When In₂Ga₂AlSb₅ in I-4m2 is calculated with r2SCAN+rVV10, the harmonic average of the effective mass of holes over crystal directions is 0.080 m_e.
We ran optB88-vdW on Al₅P₂As₃ in R3m and found that its harmonic average of the effective mass of holes over crystal directions is 0.295 m_e.
When Ba₃Y₄O₉ in R-3 is calculated with DFT-PBEsol, the harmonic average of the effective mass of holes over crystal directions is 1.216 m_e, the Voigt–Reuss–Hill shear modulus is 49.89 GPa, the VRH-averaged elastic modulus E is 130.5 GPa, the c11 is 189.9 GPa and the c12 is 85.89 GPa.
When Ba3Sr3Se2Te4 in C2 is calculated with optPBE-vdW, the harmonic average of the effective mass of holes over crystal directions is 0.418 m_e and the alloy formation enthalpy from the Immm parent compounds Sr₃SeTe₂ and Ba₃SeTe₂ is 12.30 meV atom⁻¹.
When NaTlTeSe₄ in Cm is calculated with DFT (r2SCAN) (remark: doubtful), the harmonic average of the effective mass of holes over crystal directions is 0.652 m_e.
When K2HgSiSSe3 in Cm is calculated with DFT (r2SCAN) (remark: doubtful), the harmonic average of the effective mass of holes over crystal directions is 1.070 m_e.
When B₆As₅N in P31m is calculated with DFT-PBEsol, the harmonic average of the effective mass of holes over crystal directions is 0.342 m_e, the Voigt–Reuss–Hill shear modulus is 143.7 GPa, the VRH-averaged elastic modulus E is 332.6 GPa, the highest phonon frequency at q = 0 for the cell used in the calculation is 819.3 cm-1, the alloy formation enthalpy from the P63mc parent compounds BN and BAs is 201.8 meV atom⁻¹ and the Poisson's ratio (Hill) is 0.158.
We ran DFT (r2SCAN) on Ag₄OSe in P4mm and found that its harmonic average of the effective mass of holes over crystal directions is 0.513 m_e.
When CaZnBr₂ in R-3m is calculated with DFT (r2SCAN), the harmonic average of the effective mass of holes over crystal directions is 1.211 m_e.
When KRb3Br3ClF4 in Amm2 is calculated with DFT-PBEsol (remark: doubtful), the harmonic average of the effective mass of holes over crystal directions is 2.410 m_e.
We ran optB88-vdW on RbK₂I₃ in P-3m1 and found that its harmonic average of the effective mass of holes over crystal directions is 1.030 m_e.
When NaZnCl₃ in Cmc2₁ is calculated with r2SCAN+D3(BJ), the harmonic average of the effective mass of holes over crystal directions is 1.586 m_e, the Voigt–Reuss–Hill shear modulus is 7.06 GPa, the VRH-averaged elastic modulus E is 18.76 GPa and the Poisson's ratio (Hill) is 0.328.